Computed values

Within r2SCAN meta-GGA, Ca and Hf co-doped wurtzite AlN (12.5% and 12.5% of cation sites, respectively) (stress-free, one quasi-random Al36Ca6Hf6N48 cell) is found to have an open-circuit longitudinal sound velocity along the c axis of 7.98 km/s. the gas-phase dissociation WO2H(OiPr) → W(O)H(OiPr) + O was studied in r2SCAN-D4//ωB97X-D3(BJ) (remark: not checked against measurements), where its bond dissociation energy at 0 K equals 7.64 eV. A surface Hf atom (bonded to 6 O, and to N of the adsorbate; 3.0 Å below the adsorbate-free surface's top heavy atom) beside intact adsorbed aniline on a-HfO$_{2}$ with OH coverage of 6.7 nm⁻² (coverage 0.84 per nm²) was studied in HSE06 ΔSCF on r2SCAN+rVV10 geometries (remark: its lab check passed, but had no case like this; one small patch, and a learned potential made the glass; less sure for a transition metal in a compound), where its Hf 4f7/2 CLS relative to the substrate component equals 0.33 eV. gaseous InH3(NMe3) (name: trihydrido(trimethylamine)indium) was studied in r2SCAN-D4//ωB97X-D3(BJ) (remark: not checked against measurements; the ion is at best metastable; a dipole-bound anion wouldn't show in this basis), where its adiabatic electron affinity (anion is a weakly bound complex of fragments) equals -0.11 eV. W on Ti's site in tetragonal BaTiO3 in P4mm was studied in DD-RSH-CAM (remark: the perfect host is probably unstable at 0 K), where its 0–0 transition energy for hole capture starting from charge state +1 equals 3.24 eV, its reorganisation energy λ for hole capture by a centre of charge +1 equals 1.12 eV, its mean phonon energy E$_{ph}$ for capture of a hole by the +1 charge state equals 79 meV, its Huang–Rhys factor (lower bound) for hole capture in the +1 charge state equals 14.1, its classical NMP hole-capture barrier (initial charge state +1) equals 1.00 eV and its PL peak position for radiative hole capture by the +1 charge state equals 2.12 eV. Within r2SCAN+rVV10, the removal of one surface atom as H2O(g) on surface obtained by adsorbing 12.0 HF per nm² on bare a-InGaZnO$_{4}$ (1.16 nm² cell) (remark: not checked against measurements; a rebuilt layer, which a real surface needn't reach; an upper bound; one patch of a glass that a learned potential made) is found to have a ΔE$_{removal}$ at the most favorable site found, with any ligands drawn from the surface of 1.16 eV. Within r2SCAN meta-GGA, rock salt-type AlN:Sc (50% of cations) (stress-free, one quasi-random Al24Sc24N48 cell) is found to have an a-axis length of 4.297 angstrom. the gas-phase reaction Si(CH3)3(OCH3) + cyclo[NHSiH2NHSiH2] → Si(CH3)3(NHSiH2NHSiH2OCH3) (second reactant: a molecular model of a silazane ring of two Si; surface modeled: silicon nitride) was studied in ωB97X-D3(BJ) (remark: a structure keeps a stray imaginary mode), where its entropy of reaction at 298 K and 1 bar equals -155.0 J/(mol K) and its vibrational zero-point term in Δ$_{r}$H equals 6.7 kJ mol⁻¹.